| formula | space group | case | functional | result |
|---|---|---|---|---|
| Cs2AuRhF6 | Fm-3m | - | GGA-PBEsol | 50th-percentile optical transition energy 3.138 eV |
| carborundum | P3m1 | - | HSE06+BSE | 50th-percentile optical transition energy 7.247 eV |
| lead(II) carbonate | Pmmn | - | HSE06+BSE | 50th-percentile optical transition energy 6.927 eV |
| zinc telluride | P42/mnm | under +1.5% shear between [110] and [001] | GGA-PBEsol | 50th-percentile optical transition energy 4.213 eV; strain-induced change in total energy 0.353 meV atom⁻¹; shear component of the stress tensor 0.278 GPa |
| Ag2GeSTe2 | Cmc21 | - | r²SCAN | 50th-percentile optical transition energy 2.897 eV |
| La7YO12 | Pm | at 6 gigapascals | r²SCAN | 50th-percentile optical transition energy 8.961 eV |
| GeSiO3 | Pm-3m | on the lattice of GeTiO3 | mBJ | 50th-percentile optical transition energy 6.346 eV |
| SnGe2Br6 | C2/m | - | DFT-LDA | 50th-percentile optical transition energy 4.682 eV |
| K6OSe2 | P-3m1 | - | GGA-PBEsol | 50th-percentile optical transition energy 5.377 eV; reciprocal of the direction-averaged inverse hole effective mass 1.221 m_e |
| stannic sulfide | P-6m2 | - | HLE16 | 50th-percentile optical transition energy 5.185 eV |
| HfPtS3Te | P3m1 | uniaxially strained by +3% along [0001] | r²SCAN+rVV10 | 50th-percentile optical transition energy 3.117 eV; strain-induced change in total energy 1.501 meV atom⁻¹; uniaxial stress (tension positive) 0.739 GPa |
| chalcopyrite CuBSe2 | I-42d | - | AM05 | 50th-percentile optical transition energy 4.524 eV |
| Pb2Li2STeF2 | P4mm | on the lattice of Ba2Li2STeF2 | r²SCAN+rVV10 | 50th-percentile optical transition energy 4.500 eV |
| dibarium germanate | I4/mmm | - | BEEF-vdW | 50th-percentile optical transition energy 8.105 eV |
| MgB2GeO6 | R-3 | - | GGA-PBEsol | 50th-percentile optical transition energy 11.40 eV |
| HfV2WO10 | P4 | at 2.5 GPa | GGA-PBEsol | 50th-percentile optical transition energy 5.356 eV |
| NaCuIn2Se4 | Fmm2 | - | TASK | 50th-percentile optical transition energy 5.319 eV |
| Ni2In-type strontium difluoride | - | at 3 gigapascals | r²SCAN | 50th-percentile optical transition energy 14.54 eV |
| silicon(IV) bromide | C2/c | - | DFT-LDA | 50th-percentile optical transition energy 8.505 eV |
| Cs2TiF2Cl4 | C2/m | - | r²SCAN | 50th-percentile optical transition energy 9.516 eV |
| GeZrO3 | P4mm | - | GGA-PBEsol | 50th-percentile optical transition energy 6.080 eV |
| Ga4Al4P5As3 | Pmm2 | at 4 GPa | r²SCAN | 50th-percentile optical transition energy 5.007 eV |
| boron nitride | F-43m | under +2.4% shear between [110] and [001] | r²SCAN | 50th-percentile optical transition energy 13.05 eV; strain-induced change in total energy 4.937 meV atom⁻¹; shear component of the stress tensor 11.18 GPa |
| Au2GaAsSe4 | I-4 | - | r²SCAN | 50th-percentile optical transition energy 2.273 eV |